{"compound": "gas-phase EI fragmentation pathway PH₂F + e⁻ → PH₂ + F⁺ + 2e⁻", "method": "B2GP-PLYP-D3(BJ)//ωB97X-D3(BJ)", "remark": "not checked against measurements", "thermodynamic threshold energy at 0 K [eV]": 22.03}
{"compound": "gas-phase EI fragmentation pathway C₂F₅Br + e⁻ → CF₂BrCF₂ + F⁺ + 2e⁻", "system": "parent molecule: bromopentafluoroethane", "method": "ωB97M-V//ωB97X-D3(BJ)", "thermodynamic threshold energy at 0 K [eV]": 22.72}
{"compound": "gas-phase dissociative electron attachment e⁻ + PH(NMe2) → PH + NMe2⁻", "method": "CCSD(T)//ωB97X-D3(BJ)", "remark": "not checked against measurements", "thermodynamic threshold energy at 0 K [eV]": 2.39}
{"compound": "the gas-phase ion-pair formation e⁻ + MeSO3H → CH3SO2⁺ + OH⁻ + e⁻", "system": "parent molecule: methanesulfonic acid", "method": "PBE0-D3(BJ)//ωB97X-D3(BJ)", "remark": "not checked against measurements", "thermodynamic threshold energy at 0 K [eV]": 10.91}
{"compound": "the gas-phase dissociative ionization e⁻ + SO2F → SOF + O⁺ + 2 e⁻", "method": "ωB97M-V//ωB97X-D3(BJ)", "remark": "not checked against measurements", "thermodynamic threshold energy at 0 K [eV]": 17.37}
{"compound": "the gas-phase dissociative electron attachment e⁻ + TaHCl → TaH⁻ + Cl", "method": "PBE0-D3(BJ)//ωB97X-D3(BJ)", "remark": "not checked against measurements; a ground state's spin is unsure", "thermodynamic threshold energy at 0 K [eV]": 4.14}
{"compound": "loss of Cl⁻ from GeCl₄ on gas-phase electron attachment to leave neutral GeCl₃", "method": "CCSD(T)//ωB97X-D3(BJ)", "remark": "not checked against measurements", "thermodynamic threshold energy at 0 K [eV]": 0.31}
{"compound": "gas-phase ion-pair formation e⁻ + AlMe2 → AlMe⁺ + CH3⁻ + e⁻", "method": "ωB97M-V//ωB97X-D3(BJ)", "remark": "not checked against measurements", "thermodynamic threshold energy at 0 K [eV]": 9.45}
{"compound": "reaction SbCl₂(SH)(g) + e⁻ → SbCl(SH)⁺(g) + Cl(g) + 2e⁻", "method": "B2GP-PLYP-D3(BJ)//ωB97X-D3(BJ)", "remark": "not checked against measurements", "thermodynamic threshold energy at 0 K [eV]": 11.02}
{"compound": "Mo(CO)(PH₃)⁺ + CO + 2e⁻ channel in electron ionization of gas-phase Mo(CO)₂(PH₃)", "method": "r2SCAN-D4//ωB97X-D3(BJ)", "remark": "not checked against measurements", "thermodynamic threshold energy at 0 K [eV]": 8.86}
{"compound": "gas-phase dissociative electron attachment e⁻ + MoCp2Cl → MoCpCl⁻ + Cp", "method": "ωB97M-V//ωB97X-D3(BJ)", "remark": "not checked against measurements", "thermodynamic threshold energy at 0 K [eV]": 2.70}
{"compound": "dissociative (e,2e) ionization of gas-phase SbH₂(SiH₃) to SiH₃⁺ and neutral SbH₂", "method": "ωB97M-V//ωB97X-D3(BJ)", "remark": "not checked against measurements", "thermodynamic threshold energy at 0 K [eV]": 10.44}
{"compound": "gas-phase ion-pair formation e⁻ + AlHMeCl → AlHCl⁺ + CH3⁻ + e⁻", "method": "PBE0-D3(BJ)//ωB97X-D3(BJ)", "remark": "not checked against measurements", "thermodynamic threshold energy at 0 K [eV]": 11.00}
{"compound": "reaction Sn(SH)(g) + e⁻ → Sn⁺(g) + SH(g) + 2e⁻", "method": "CCSD(T)//ωB97X-D3(BJ)", "remark": "not checked against measurements", "thermodynamic threshold energy at 0 K [eV]": 10.07}
{"compound": "the gas-phase dissociative ionization e⁻ + TiF2(OH)2 → TiF(OH)2⁺ + F + 2 e⁻", "method": "PBE0-D3(BJ)//ωB97X-D3(BJ)", "remark": "not checked against measurements", "thermodynamic threshold energy at 0 K [eV]": 13.57}
{"compound": "the gas-phase dissociative ionization e⁻ + WF5(OSiMe3) → WF5⁺ + OSiMe3 + 2 e⁻", "method": "B2GP-PLYP-D3(BJ)//ωB97X-D3(BJ)", "remark": "not checked against measurements", "thermodynamic threshold energy at 0 K [eV]": 13.94}
{"compound": "gas-phase dissociative electron attachment e⁻ + Si(NMe2)3(OEt) → Si(NMe2)3 + OEt⁻", "method": "r2SCAN-D4//ωB97X-D3(BJ)", "remark": "not checked against measurements", "thermodynamic threshold energy at 0 K [eV]": 3.28}
{"compound": "GeH₃⁺ + OH + 2e⁻ channel in electron ionization of gas-phase GeH₃(OH)", "method": "ωB97M-V//ωB97X-D3(BJ)", "remark": "not checked against measurements", "thermodynamic threshold energy at 0 K [eV]": 12.09}
{"compound": "gas-phase dissociative ionization e⁻ + Sn(OH)(dmap) → Sn(OH) + dmap⁺ (rearranged) + 2 e⁻", "system": "dmap: 1-dimethylamino-2-propoxo", "method": "B2GP-PLYP-D3(BJ)//ωB97X-D3(BJ)", "remark": "not checked against measurements", "thermodynamic threshold energy at 0 K [eV]": 9.02}
{"compound": "gas-phase dissociative ionization e⁻ + TiF(NMe2) → Ti(NMe2) + F⁺ + 2 e⁻", "method": "ωB97M-V//ωB97X-D3(BJ)", "remark": "not checked against measurements; a ground state's spin is unsure", "thermodynamic threshold energy at 0 K [eV]": 23.93}
{"compound": "fragmentation of an isolated AlCl₂(PH₃) molecule into AlCl₂⁻ and PH₃ upon electron attachment", "method": "ωB97M-V//ωB97X-D3(BJ)", "remark": "not checked against measurements", "thermodynamic threshold energy at 0 K [eV]": -1.97}
{"compound": "the gas-phase dissociative ionization e⁻ + CoOCl → CoO + Cl⁺ + 2 e⁻", "method": "r2SCAN-D4//ωB97X-D3(BJ)", "remark": "not checked against measurements", "thermodynamic threshold energy at 0 K [eV]": 17.27}
{"compound": "Rh(CO)₃⁺ + NO + 2e⁻ channel in electron ionization of gas-phase Rh(CO)₃(NO)", "method": "B2GP-PLYP-D3(BJ)//ωB97X-D3(BJ)", "remark": "not checked against measurements", "thermodynamic threshold energy at 0 K [eV]": 9.94}
{"compound": "gas-phase dissociative ionization e⁻ + Zr(vinyl)Cl3 → ZrCl3 + C2H3⁺ + 2 e⁻", "method": "B2GP-PLYP-D3(BJ)//ωB97X-D3(BJ)", "remark": "not checked against measurements", "thermodynamic threshold energy at 0 K [eV]": 12.03}